Crystal	System	Method	Remark	log10(rate on TiSi2(001) / rate on SiO2) at 150 °C	log10(rate on TiSi2(001) / rate on SiO2) at 250 °C	log10(rate on TiSi2(001) / rate on SiO2) at 350 °C
bare C54-TiSi2(001) versus amorphous SiO2 with 4.1 OH per nm²	initial uptake of dichlorobis(cyclopentadienyl)hafnium with no inhibitor, precursor at 10 Pa	transition-state theory on rev-vdW-DF2//r²SCAN+rVV10 (no better than guessing on published processes)	this method missed its lab check on sticking probabilities; first steps on ideal surfaces, not a film's selectivity; one patch of a glass that a learned potential made; the reference surface relaxed to a lower form; the slab has a lower form; this approach missed its lab check on selectivity; uptake on SiO2 may be too low; uptake on TiSi2(001) may be too high	3.9	4.5	4.9